Calculated properties

Sc₂CBr₂ (R3̄m) / optB86b-vdW / computed isolated monolayer bandgap: 0.70 eV